Computed values

DD-RSH-CAM predicts that the point defect Bi_Ta in ferroelectric LiTaO3 (remark: this charge state isn't settled) has a shortest Bi–O bond length, q = -2 of 2.20 Å and an off-centre displacement of the Bi atom at charge -2 of 0.06 Å.
hybrid DFT (HSE06) predicts that the point defect Bi_La in rhombohedral perovskite LaAlO3 has a shortest Bi–O bond length, q = 0 of 2.39 Å, an off-centre displacement of the Bi atom at charge 0 of 0.09 Å, a shortest Bi–O bond length, q = -1 of 2.45 Å, an off-centre displacement of the Bi atom at charge -1 of 0.01 Å, a shortest Bi–O bond length, q = -2 of 2.47 Å and an off-centre displacement of the Bi atom at charge -2 of 0.10 Å.
DFT (r2SCAN) gives the point defect Bi_Sr in cubic SrTiO3 a shortest Bi–O bond length, q = +1 of 2.25 Å and an off-centre displacement of the Bi atom at charge +1 of 0.39 Å.